Q: What does DFT (r2SCAN) give for an In atom (bonded to 6 O at 2.07 to 2.54 Å) in amorphous indium gallium zinc oxide with an atomic ratio of In:Ga:Zn = 3:2:1 (defect-free, melt-quenched sample 4) (remark: such values missed their lab check, which had only other elements; a learned potential made the glass)?
A: The C_Q (e²qQ/h) of ¹¹⁵In is -186 MHz and the quadrupole asymmetry parameter η is 0.25.